Simulation summary

Pd4Au3Ge (I4/mmm) | r2SCAN | unscreened Drude plasma energy 5.15 eV | smallest principal value of unscreened ħω_p 4.97 eV | Q_LSP (−ε′/ε″) at 633 nm 0.39 | absorptance averaged over the solar spectrum in the opaque limit 35 % | daylight transmittance of a 10 nm film 27 % | spectral extent of optical hyperbolicity 0.00 eV
LaIn2Ga (P4/mmm) | r2SCAN | unscreened Drude plasma energy 5.86 eV | smallest principal value of unscreened ħω_p 5.44 eV | lowest-energy plasmon 12.27 eV | Q_LSP (−ε′/ε″) at 633 nm 0.81 | absorptance averaged over the solar spectrum in the opaque limit 28 % | daylight transmittance of a 10 nm film 20 %
Ni7Ge8 (P2/m) | r2SCAN | unscreened Drude plasma energy 4.22 eV | smallest principal value of unscreened ħω_p 2.51 eV | lowest-energy plasmon 18.73 eV | Q_LSP (−ε′/ε″) at 633 nm 0.09 | absorptance averaged over the solar spectrum in the opaque limit 41 % | daylight transmittance of a 10 nm film 24 %
Ta2Rh3Pd3 (Pmmm) | r2SCAN | unscreened Drude plasma energy 3.60 eV | smallest principal value of unscreened ħω_p 3.25 eV | lowest-energy plasmon 9.60 eV | absorptance averaged over the solar spectrum in the opaque limit 41 % | daylight transmittance of a 10 nm film 10 % | spectral extent of optical hyperbolicity 0.00 eV
Y2Pt8B (Amm2) | r2SCAN | unscreened Drude plasma energy 3.86 eV | smallest principal value of unscreened ħω_p 2.87 eV | lowest-energy plasmon 13.14 eV | Q_LSP (−ε′/ε″) at 633 nm 0.33 | absorptance averaged over the solar spectrum in the opaque limit 36 % | daylight transmittance of a 10 nm film 20 %
L21 Co2MnAl | r2SCAN | unscreened Drude plasma energy 2.32 eV | lowest-energy plasmon 16.99 eV | absorptance averaged over the solar spectrum in the opaque limit 49 % | daylight transmittance of a 10 nm film 23 % | absorptive part ε2 of the interband dielectric function averaged from 800 to 2500 nm 27
pyrite-type palladium dinitride | r2SCAN | unscreened Drude plasma energy 1.63 eV | lowest-energy plasmon 6.59 eV | Q_LSP (−ε′/ε″) at 633 nm 0.78 | absorptance averaged over the solar spectrum in the opaque limit 31 % | daylight transmittance of a 10 nm film 37 % | absorptive part ε2 of the interband dielectric function averaged from 800 to 2500 nm 70
manganese monogermanide (P63/mmc) | r2SCAN | unscreened Drude plasma energy 5.66 eV | smallest principal value of unscreened ħω_p 5.07 eV | lowest-energy plasmon 17.71 eV | absorptance averaged over the solar spectrum in the opaque limit 42 % | daylight transmittance of a 10 nm film 26 % | spectral extent of optical hyperbolicity 0.00 eV
Zr2Ni2In (P42/mnm) | r2SCAN | unscreened Drude plasma energy 3.16 eV | smallest principal value of unscreened ħω_p 2.34 eV | lowest-energy plasmon 15.33 eV | absorptance averaged over the solar spectrum in the opaque limit 43 % | daylight transmittance of a 10 nm film 20 % | spectral extent of optical hyperbolicity 0.00 eV
Zr5ZnSb3 (P63/mcm) | r2SCAN | unscreened Drude plasma energy 2.57 eV | smallest principal value of unscreened ħω_p 2.41 eV | lowest-energy plasmon 17.78 eV | absorptance averaged over the solar spectrum in the opaque limit 45 % | daylight transmittance of a 10 nm film 26 % | spectral extent of optical hyperbolicity 0.00 eV
CdI2-type zirconium(IV) telluride | r²SCAN+rVV10 | unscreened Drude plasma energy 1.66 eV | smallest principal value of unscreened ħω_p 1.09 eV | lowest-energy plasmon 17.05 eV | Q_LSP (−ε′/ε″) at 633 nm 0.25 | absorptance averaged over the solar spectrum in the opaque limit 57 % | daylight transmittance of a 10 nm film 57 %
Y2RhGe3 (Pmm2) | r2SCAN | unscreened Drude plasma energy 3.59 eV | smallest principal value of unscreened ħω_p 2.89 eV | lowest-energy plasmon 15.43 eV | absorptance averaged over the solar spectrum in the opaque limit 45 % | daylight transmittance of a 10 nm film 26 % | spectral extent of optical hyperbolicity 0.00 eV
La2Pd4GaSn (P-3m1) | r2SCAN | unscreened Drude plasma energy 4.61 eV | smallest principal value of unscreened ħω_p 2.68 eV | lowest-energy plasmon 11.77 eV | Q_LSP (−ε′/ε″) at 633 nm 0.38 | absorptance averaged over the solar spectrum in the opaque limit 41 % | daylight transmittance of a 10 nm film 49 %
CrMnRhGe (F-43m) | r2SCAN | unscreened Drude plasma energy 3.24 eV | lowest-energy plasmon 18.91 eV | absorptance averaged over the solar spectrum in the opaque limit 54 % | daylight transmittance of a 10 nm film 25 % | absorptive part ε2 of the interband dielectric function averaged from 800 to 2500 nm 16
Ta4InC2S (P-6m2) | r2SCAN | unscreened Drude plasma energy 4.76 eV | smallest principal value of unscreened ħω_p 2.40 eV | lowest-energy plasmon 21.72 eV | Q_LSP (−ε′/ε″) at 633 nm 0.32 | absorptance averaged over the solar spectrum in the opaque limit 40 % | daylight transmittance of a 10 nm film 31 %
Zr3ZnN (Pm-3m) | r2SCAN | unscreened Drude plasma energy 3.56 eV | lowest-energy plasmon 4.81 eV | extent of the optically clear region above the plasmon energy 0.00 eV | absorptance averaged over the solar spectrum in the opaque limit 47 % | daylight transmittance of a 10 nm film 20 % | absorptive part ε2 of the interband dielectric function averaged from 800 to 2500 nm 25
YbPdZn (Pnma) | r2SCAN | unscreened Drude plasma energy 3.69 eV | smallest principal value of unscreened ħω_p 3.18 eV | lowest-energy plasmon 12.61 eV | Q_LSP (−ε′/ε″) at 633 nm 0.42 | absorptance averaged over the solar spectrum in the opaque limit 34 % | daylight transmittance of a 10 nm film 27 %
La2NiCu2 (C2/m) | r2SCAN | unscreened Drude plasma energy 2.94 eV | smallest principal value of unscreened ħω_p 2.49 eV | lowest-energy plasmon 11.36 eV | Q_LSP (−ε′/ε″) at 633 nm 0.37 | absorptance averaged over the solar spectrum in the opaque limit 38 % | daylight transmittance of a 10 nm film 28 %
BaCaAuZn (Amm2) | r2SCAN | unscreened Drude plasma energy 3.49 eV | smallest principal value of unscreened ħω_p 2.51 eV | lowest-energy plasmon 7.77 eV | Q_LSP (−ε′/ε″) at 633 nm 0.67 | absorptance averaged over the solar spectrum in the opaque limit 37 % | daylight transmittance of a 10 nm film 43 %
Sc3Pd4Ga (P4/mmm) | r2SCAN | unscreened Drude plasma energy 5.27 eV | smallest principal value of unscreened ħω_p 5.03 eV | lowest-energy plasmon 12.19 eV | Q_LSP (−ε′/ε″) at 633 nm 0.78 | absorptance averaged over the solar spectrum in the opaque limit 38 % | daylight transmittance of a 10 nm film 54 %
Sr3AgAl3Ge2 (P-62m) | r2SCAN | unscreened Drude plasma energy 2.72 eV | smallest principal value of unscreened ħω_p 2.60 eV | lowest-energy plasmon 12.63 eV | absorptance averaged over the solar spectrum in the opaque limit 44 % | daylight transmittance of a 10 nm film 20 % | spectral extent of optical hyperbolicity 0.00 eV
Mg4IrBi (C2/c) | r2SCAN | unscreened Drude plasma energy 2.54 eV | smallest principal value of unscreened ħω_p 2.00 eV | lowest-energy plasmon 11.22 eV | absorptance averaged over the solar spectrum in the opaque limit 52 % | daylight transmittance of a 10 nm film 31 % | spectral extent of optical hyperbolicity 0.00 eV
BaSrIn2 (Pmm2) | r2SCAN | unscreened Drude plasma energy 3.68 eV | smallest principal value of unscreened ħω_p 2.46 eV | lowest-energy plasmon 9.87 eV | absorptance averaged over the solar spectrum in the opaque limit 42 % | daylight transmittance of a 10 nm film 24 % | spectral extent of optical hyperbolicity 0.00 eV
Sc4HfIr5 (P4/mmm) | r2SCAN | unscreened Drude plasma energy 5.09 eV | smallest principal value of unscreened ħω_p 3.32 eV | lowest-energy plasmon 13.11 eV | Q_LSP (−ε′/ε″) at 633 nm 0.41 | absorptance averaged over the solar spectrum in the opaque limit 39 % | daylight transmittance of a 10 nm film 36 %